Computed values

DFT-r2SCAN gives ZnAl3GeN5 (space group P21) a formation energy of -1.11 eV/atom.

r2SCAN+rVV10 predicts that MgCdHfS4 (space group Imma) has a binding energy of a hydrogen-like donor of 16.7 meV, an orbital radius of a hydrogen-like donor of 23.8 Å and a static permittivity that screens a point charge of 17.9.

DFT-r2SCAN predicts that Zr4O6(OH)4·H2O (space group Cc) has a volume of 9.9 Å³/atom.

DFT-r2SCAN gives Hf4ReOs3 (space group Im-3m) a formation energy of -0.68 eV/atom.

DFT-HSE06 gives Sr2Ti2As2OF2 (space group I4/mmm) a calculated least direct gap of 0.68 eV.

BEEF-vdW predicts that Er6Pd2Si (space group P-62m) (remark: 4f levels left out) has a calculated band gap of 0.00 eV.

r2SCAN+rVV10, without spin-orbit coupling, at 300 K gives BaIn2Te4 (space group Cccm) a density-of-states mass of the electrons of 1.72 mₑ and a density-of-states mass of the holes of 0.83 mₑ.

DFT-r2SCAN gives CoPt3 (space group Cmmm) a density of 18.57 g/cm³, an energy above competing phases of 71 meV/atom, a cohesive energy of 5.51 eV/atom and a states at Fermi level of 0.87 per eV per atom.

DFT-r2SCAN predicts that NaSr4GeSe4 (space group P-4) has a bulk modulus of 36 GPa.

DFT-PBEsol predicts that the (2 1 0) face of TiGe (space group Pnma) has a surface energy of 1.31 J/m2.

DFT-r2SCAN gives Ag2Te3O8 (space group P-1) a density of 6.36 g/cm³, an energy above competing phases of 27 meV/atom and a cohesive energy of 3.55 eV/atom.

DFT-HSE06 predicts that yttrium orthoaluminate (YAlO3) (space group P63cm) has a calculated least direct gap of 5.69 eV.